{"formula": "TaMo3Se8", "sg": "Pmm2", "case": "S substituting for Se (site 3 of 4), 1 in 16", "xc": "GFN1-xTB (tight binding)", "remark": "doubtful: it relaxed to a cell whose proportions differ from the given one's by over 8%", "density of states N(E) averaged over approximately EF ± 0.4 eV [states/eV per atom]": 0.327}
{"formula": "AgGe₃La₂Zn₄", "sg": "C222", "case": "In dopant on a Ge site (4-fold site), 1 of 9 replaced", "xc": "DFT (PBEsol)", "density of states N(E) averaged over approximately EF ± 0.4 eV [states/eV per atom]": 0.317}
{"formula": "Mg₃N₈Ta₃Ti", "sg": "R3̄m", "case": "neutral Ta vacancy defect, 30-atom supercell", "xc": "HSE06 hybrid DFT", "density of states N(E) averaged over approximately EF ± 0.4 eV [states/eV per atom]": 0.109}
{"formula": "Ti9Zn3CN2", "sg": "P-3m1", "xc": "r2SCAN+D3(BJ)", "density of states N(E) averaged over approximately EF ± 0.4 eV [states/eV per atom]": 0.611, "excess enthalpy over a mechanical mixture of Pm3̄m Ti₃ZnN and Pm3̄m Ti₃ZnC [meV per atom]": -1.859}
{"formula": "Ge₂RuZr₂", "sg": "P4/mbm", "case": "neutral Ru vacancy defect, 30-atom supercell", "xc": "r2SCAN+rVV10+SOC", "density of states N(E) averaged over approximately EF ± 0.4 eV [states/eV per atom]": 0.380}
{"formula": "AuBiNi", "sg": "F4̄3m", "xc": "DFT (PBEsol)", "density of states N(E) averaged over approximately EF ± 0.4 eV [states/eV per atom]": 0.507}
{"formula": "GaOSc₃", "sg": "P6₃/mmc", "case": "In dopant on a Ga site, 1 of 6 replaced", "xc": "OFR2", "density of states N(E) averaged over approximately EF ± 0.4 eV [states/eV per atom]": 0.801}
{"formula": "Y2Ru3PtSi4", "sg": "P-4m2", "case": "neutral Ru vacancy (site 1 of 3), 30-atom cell", "xc": "r2SCAN meta-GGA", "density of states N(E) averaged over approximately EF ± 0.4 eV [states/eV per atom]": 0.435}
{"formula": "Pd₂ScY", "sg": "Fm3̄m", "case": "neutral Y-on-Sc antisite defect, 32-atom supercell", "xc": "r2SCAN meta-GGA", "density of states N(E) averaged over approximately EF ± 0.4 eV [states/eV per atom]": 0.623}
{"formula": "As₈Hf₃Y₅", "sg": "R3̄m", "case": "P dopant on an As site (next to 3 Hf and 3 Y), 1 of 16 replaced", "xc": "DFT (PBEsol)", "density of states N(E) averaged over approximately EF ± 0.4 eV [states/eV per atom]": 0.310}
{"formula": "CoFeNi₄S₈", "sg": "I4̄m2", "xc": "r2SCAN+rVV10", "density of states N(E) averaged over approximately EF ± 0.4 eV [states/eV per atom]": 0.481}
{"formula": "Sc10Sn3Sb3", "sg": "P-62m", "case": "neutral Sb vacancy, 32-atom cell", "xc": "DFT (PBEsol)", "density of states N(E) averaged over approximately EF ± 0.4 eV [states/eV per atom]": 0.946}